Calculations on MgPt4Ni4 (I4/mmm) with EAM (force field) yield an elastic constant C44 of 82.14 GPa, an ω_max(Γ) of the simulation cell of 414.7 cm^-1, a Poisson's ratio ν_H in the Hill approximation of 0.371, a speed of sound (longitudinal, polycrystalline) of 4.193 km s⁻¹, a shear sound speed (polycrystalline) of 1.899 km s⁻¹ and a Debye temperature (elastic) of 267.0 K.
Calculations on ordered In₀.₄Ga₀.₂Al₀.₄N (F222) with revM06 yield a calculated bandgap energy of 3.93 eV.
Calculations on Sr₃Zn₂Sn₄ (C2/m) with r²SCAN+D3(BJ)-ATM yield a near-Fermi-level density of states (DOS, window half-width ≈ 0.2 eV) of 0.216 states/eV per atom.
With r²SCAN, we obtain for Al replacing Si in TaIrSi (Pnma) (1 in 8) a near-Fermi-level density of states (DOS, window half-width ≈ 0.4 eV) of 0.334 states/eV per atom.
Calculations on the SrRuIrSi₂ (100) surface (I-4m2) (12.5 Å film) with PBEsol yield an E_vac − E_F of 4.05 eV.
Calculations on Cl replacing Se in Zr₂Se (P6₃/mmc) (1 in 8) with HSE06 yield a near-Fermi-level density of states (DOS, window half-width ≈ 0.4 eV) of 0.537 states/eV per atom.
Calculations on Ti₃MoRh₂ (P-3m1) with GAM yield a near-Fermi-level density of states (DOS, window half-width ≈ 0.4 eV) of 0.554 states/eV per atom.
With r²SCAN, we obtain for La₂PdAgGe₂ (P-6m2) a cell length a of 4.420 Å, a c-axis lattice parameter of 8.435 Å, a mass per unit volume of 7.416 g/cm³, an average nearest-neighbor distance of 2.787 Å and a shortest interatomic distance of 2.552 Å.
With PBEsol, we obtain for I replacing Te (site 3 of 3) in Sc₅GeTe₅ (P-1) (1 in 15) a substitution energy of 0.17 eV.
Calculations on a neutral Si-on-Ge antisite in VW2GeSi5 (I4mm) (36-atom cell, from the pure elements) with OFR2 (remark: doubtful: it includes the strain energy of another functional's geometry) yield a defect formation enthalpy ΔH_f of -0.49 eV.
With HSE06, we obtain for In replacing B (next to 2 C) in boron carbide (B₁₃C₂) (1 in 26) (remark: doubtful: it includes the strain energy of another functional's geometry) a substitution energy of 2.62 eV.
Calculations on SrSc₂O₄ (Cmcm) with r²SCAN (remark: doubtful) yield a hole effective mass m_h* harmonically averaged over directions of 1.482 m_0.
With r²SCAN, we obtain for a neutral Ni antisite on the Mg site in MgNi₃B (Pm-3m) (35-atom cell) (remark: doubtful: the average over energy may be far from the value at the Fermi level itself, and can even change the other way) a near-Fermi-level density of states (DOS, window half-width ≈ 0.4 eV) of 0.631 states/eV per atom.
Calculations on Hf₁₀In₃Sb₃ (P-62m) with r²SCAN yield a near-Fermi-level density of states (DOS, window half-width ≈ 0.4 eV) of 0.574 states/eV per atom.
With PET-OMat-S (machine-learned potential), we obtain for TaNbC (Pmc21) an E_f of -0.56 eV per atom.
Calculations on the CaAg₂In (110) surface (Fm-3m) (9.8 Å film) with PBEsol yield a near-Fermi-level density of states (DOS, window half-width ≈ 0.2 eV) of 0.485 states/eV per atom.
Calculations on the CaNbIr₂Al (100) surface (I-4m2) (6.2 Å film) with r²SCAN yield a near-Fermi-level density of states (DOS, window half-width ≈ 0.2 eV) of 0.651 states/eV per atom.
Calculations on CsZnInP2 (C2/m) with PET-OMat-S (machine-learned potential) (remark: without LO-TO splitting) yield a highest Γ-point phonon frequency of 315 cm^-1.
Calculations on Ca₃PdCu (P2₁/m) with r²SCAN yield an E_f of -0.35 eV per atom.
With HSEsol+SOC, we obtain for the (001) surface of HfO2 (Pbcn) (10.4 Å film) a calculated lowest direct bandgap of 5.132 eV. Experiment gives bulk HfO2 (phase not stated) a smallest direct gap of 5.9 eV.
With MACE-MPA-0 (machine-learned potential), we obtain for Hf₃Pt₂NiAl₃ (P-62m) (remark: without LO-TO splitting) a highest Γ-point phonon frequency of 291 cm^-1.
Calculations on CaAuBi2 (P4/nmm) with PBEsol yield a near-Fermi-level density of states (DOS, window half-width ≈ 0.2 eV) of 0.512 states/eV per atom, a Hill shear modulus of 15.61 GPa, an aggregate Young's modulus Y (VRH) of 42.78 GPa, an elastic constant C11 of 77.49 GPa, an elastic constant C12 of 40.94 GPa and an elastic constant C13 of 44.84 GPa.
Calculations on B replacing Ga (next to 1 As and 3 P) in ordered In₀.₂₅Ga₀.₇₅P₀.₇₅As₀.₂₅ (Amm2) (1 in 12) with HSE06 yield a substitution energy of 1.63 eV.
Calculations on ordered Mg₀.₁₂₅Zn₀.₈₇₅Se₀.₁₂₅Te₀.₈₇₅ (Cm) with PBEsol (remark: doubtful: it relaxed to a cell whose proportions differ from the given one's by over 8%) yield a calculated widest gap in the density of states around E_F of 1.312 eV and a calculated E_gap (HOMO-LUMO) of 1.312 eV.
Calculations on La₅AgSn₂ (I4/mmm) with HISS yield a near-Fermi-level density of states (DOS, window half-width ≈ 0.4 eV) of 0.848 states/eV per atom.
Calculations on a neutral vacancy on the Pd sublattice (site 2 of 5) in Mg₃Pd₁₂Ag (P4/mmm) (32-atom cell) with r²SCAN yield a near-Fermi-level density of states (DOS, window half-width ≈ 0.4 eV) of 0.796 states/eV per atom.
Calculations on Mg₂Au₃Cu (Cmmm) with PET-MAD-S 1.6 (machine-learned potential) (remark: without LO-TO splitting) yield a highest Γ-point phonon frequency of 291 cm^-1.
Calculations on the K₂CdCl₄ (100) surface (C2/m) (17.2 Å film) with PBEsol yield a valence band maximum below the vacuum level of 6.00 eV.
With vdW-DF-cx, we obtain for CsVN₂ (Fd-3m) a Hill shear modulus of 44.85 GPa, an aggregate Young's modulus Y (VRH) of 118.7 GPa, a Poisson's ratio ν_H in the Hill approximation of 0.323, a speed of sound (longitudinal, polycrystalline) of 5.923 km s⁻¹, a shear sound speed (polycrystalline) of 3.030 km s⁻¹ and a Debye temperature (elastic) of 385.6 K.
With WC, we obtain for Mo substituting for Cr (site 2 of 4) in Ta3Cr8Ga (P3m1) (1 in 24) a near-Fermi-level density of states (DOS, window half-width ≈ 0.4 eV) of 0.828 states/eV per atom.
Calculations on Ni replacing Ru (next to 3 La and 6 Mg) in MgLaRu (P31m) (1 in 9) with r²SCAN yield a cell length a of 7.343 Å, a c-axis lattice parameter of 4.241 Å, a ⟨d⟩ from the doped site to its 9 NNs of 2.852 Å and a relative change in volume per atom of 0.018 %.
With PBE0, we obtain for Sn replacing Pb in CsPbInCl₆ (P312) (1 in 6) a calculated widest gap in the density of states around E_F of 4.548 eV and a calculated E_gap (HOMO-LUMO) of 4.548 eV.